First-principles data

Compound & Symmetry & Case & Theory & Remark & Result \\
\hline
HF₂⁻-induced splitting of Ge(SiH₃)F₂-SiH₃ (SiGe model cluster) at its Ge–Si bond under aqueous conditions & - & associative attack at 1 molar etchant, with 3 more water molecules included explicitly & PBE0-D3(BJ)/SMD//B3LYP-D4 & this method missed its lab check & relative Gibbs energy of intermediate 3 (adduct, 25 °C, separated reactants = 0) 75.6 kJ mol⁻¹; ΔG‡ of TS4 (Ge–Si bond scission) measured from the separated reactants at 25 °C 146.4 kJ mol⁻¹; Gibbs energy of the fourth intermediate relative to the separated reactants (with the bond broken and a new group on the center, 25 °C) 133.6 kJ/mol; Gibbs energy ΔG of the post-reactive complex relative to the reactants at infinite separation (25 °C) -8.6 kJ mol⁻¹ \\
N(CH₃)₃/Rh(111) & - & in-plane cell area 1.01 nm² & optB88-vdW//rev-vdW-DF2 & - & average E_ads at 1.0 adsorbates/nm², negative for exothermic adsorption -1.40 eV; average E_ads at 2.0 adsorbates/nm², negative for exothermic adsorption -1.22 eV; average E_ads at 3.0 adsorbates/nm², negative for exothermic adsorption -1.06 eV \\
the reaction AlH3F* → AlH2F* + H* on Ru(0001) & - & - & optB88-vdW//rev-vdW-DF2 & this method puts whole depositions too far uphill & reaction energy at infinite separation of the adsorbed species 0.03 eV \\
α-AlF₃ & R3̄c & N interstitial defect (Nᵢ) & DD-RSH-CAM & a lower state may be missing; the guest may have taken a host atom's site; the carriers may be the host's own; a charge may not be stable; the host's gap may be too wide; this method missed its lab check & (+1/+3) level relative to the valence band maximum 4.84 eV; (+1/+3) level's depth below the conduction band minimum 10.67 eV \\
BN monolayer on a polar CuInP₂Se₆ monolayer & - & commensurate √7×√7/1×1 stack, 19° relative rotation, matching strain applied to the polar layer, its dipole moment directed towards BN, which faces its copper side & r2SCAN+rVV10 & not checked against measurements & valence band maximum relative to the vacuum above (at K in the supercell's folded zone) -5.670 eV; VBM weight on layer 1 from the bottom 100 %; VBM weight on layer 2 from the bottom 0.00 %; E_C(supercell Γ) − E_vac(top) -4.504 eV; layer 1 contribution to the CBM (layers counted from the bottom) 99 %; layer 2 contribution to the CBM (layers counted from the bottom) 1 % \\
InGaZnO₄ with an amorphous structure & - & In atom (neighbours O at 2.08, 2.10, 2.13, 2.14 and 2.25 Å; nearest metal In at 3.24 Å; 2.37 Å from the defect) at an O vacancy (charge +1; the missing O was bonded to 1 In, 2 Ga and 1 Zn; nearest metals Ga at 2.0 Å, In at 2.4 Å, Ga at 2.5 Å, Ga at 2.8 Å and Zn at 2.9 Å) & HSE06 on r2SCAN geometries & a learned potential made the glass; it may ionize in a larger cell; this form is never the stable one in HSE06 & atomic s spin population ρ_s in the PAW sphere 0.004 electrons; n_p↑ − n_p↓ within the atomic PAW sphere 0.005 electrons; d-projected spin population within the atomic PAW sphere 0.004 electrons \\
β-Si₃N₄(0001) with NH₂ and NH coverages of 6.0 and 6.0 nm⁻² & - & band of the skeletal bend at N bonded to two C and Hf (mixed with the skeletal bend at Hf bonded to five N; 3 modes per cell) at the reacting site after the step N-H* + Hf(NEtMe)4 → N-Hf(NEtMe)3* + HNEtMe, in-plane cell area of 1.5 nm² & DFT (PBEsol) & not checked against measurements; the product may have lower forms & integrated IR absorption intensity per cell, polarised along the surface normal 5.5 km/mol \\
HfO₂/SiO₂/strained-Si₀.₇₅Ge₀.₂₅(001) stack (Si in-plane lattice parameter) & - & Si atom (bonded to 1 O at 1.65 Å and 3 Si at 2.38 to 2.50 Å; 1.3 Å from the defect's centre; 0.4 Å into the Si0.75Ge0.25 from the Si0.75Ge0.25/SiO2 interface at the channel's upper face) at an O vacancy (charge 0; at the Si0.75Ge0.25/SiO2 interface at the channel's upper face) in a stack & HSE06 ΔSCF & atoms' shifts narrowly missed their lab check; one small model of the interface; the alloy is an ordered stand-in; the frozen core made Si's shifts 12% too large in test molecules & E_B(Si 2p, with defect) − E_B(Si 2p, same atom without defect) -0.61 eV \\
TaN(100) (cubic, clean, distorted) & - & C atom (bonded to H, 2 C and Hf; one of 5 alike) of intact adsorbed HfCp(NMe2)3, adsorption density 0.65 nm⁻² & RPBE ΔSCF on r2SCAN+rVV10 geometries & not checked against measurements; the thin slab distorts; the surface is metastable, as it has a lower form; the slab is probably too thin, so it may be 0.4 eV off; a bond of the surface opens; the hole is probably overscreened in this small cell; a charge-transfer final state, so the main line may lie higher & core-level C 1s binding-energy shift (relative to C bonded to H, 2 C and Hf in gaseous HfCp(NMe2)3, after adding the adsorbate-free surface's work function) -1.49 eV \\
Cl at the Ir(111)/α-Al₂O₃(0001) coincidence interface with Al-terminated α-Al₂O₃ & - & areal solute density 1/0.77 nm⁻², commensurate 3:1 surface cells, θ = 30°, ε(Al₂O₃) = -1.1%, -1.1% & DFT (r2SCAN) & not checked against measurements; an idealized interface, with no sites tried inside the Al2O3; the cell's two interfaces act on each other across the thin layer & free-surface segregation energy in iridium, solute on the Ir fracture surface, referenced to a bulk substitutional site (negative if bound) -6.26 eV \\
a-Al₂O₃ (7.2 OH/nm²) & - & trimethylgallium adsorbed on a full inhibitor layer of (dimethylamino)trimethylsilane (bound by SiMe3(NMe2) + H* → SiC3H9* + C2H7N; 2.7 per nm²), less one molecule per cell,, 1.11 nm² periodic slab, gas held at 10 Pa & transition-state theory on r2SCAN+rVV10 & not checked against measurements; one patch of a glass that a learned potential made; the slab has a lower form; with estimated vibrations & log₁₀ of the equilibrium fractional surface coverage of the undissociated molecule at 250 °C, reactions excluded -3.3 \\
initially unpassivated copper (111) surface with fluorine adsorbed to an areal density of 13.7 atoms/nm² & - & surface area of 0.66 nm² per cell & r2SCAN+rVV10 & a rebuilt layer, which a real surface needn't reach; from a provisional projection & initial-state average ICOHP of the back bonds to Cu left unbroken, for surface Cu that gains 1 added F neighbours -0.85 eV; back-bond strength as mean ICOHP after modification, intact Cu–Cu bonds of surface Cu bonded to 1 added F -0.82 eV \\